Computed values

Task: estimate the DFT-PBEsol result for hexagonal Ni3In2Sn (P6/mmm, #191).
Answer: C33 222.0 GPa, C44 50.98 GPa, direction-averaged Drude plasma frequency 5.007 eV, bare in-plane plasma frequency ωp,ab 3.660 eV, Drude plasma frequency for light polarized along c 6.959 eV and orientation-averaged ρλ product 11.59 10⁻¹⁶ Ω m²

Task: estimate the MACE-MPA-0 (machine-learned potential) result for L12 TiPd3.
Answer: lowest zone-center optical phonon frequency (negative if imaginary) 146.2 cm⁻¹

Q: What does DFT-HSE06 give for tetragonal MgAs2 (I4_122, #98) (+5.4% shear strain between [110] and [001])?
A: The calculated band gap is 1.47 eV.

Q: What does PBE0 give for trigonal MgHg2SeTe2 (P3m1, #156)?
A: The calculated minimum direct energy gap is 0.904 eV.

Q: What does DFT-HSE06 give for tetragonal Zn3SSe2 (I-4m2, #119)?
A: The V/N is 22.1 A^3/atom.

Task: estimate the DFT-PBEsol result for Ba5SSe4 (Immm) (remark: without LO-TO splitting).
Answer: highest optical phonon frequency at Γ 191 cm⁻¹

Q: What does TASK give for triclinic Mg5CdS2Se4 (P1, #1)?
A: The harmonic mean of the directional hole effective masses is 0.706 mₑ.

Q: What does HISS+SOC give for orthorhombic Nb2Sn (Cmmm, #65) (remark: without LO-TO splitting)?
A: The highest optical phonon frequency at Γ is 264 cm⁻¹.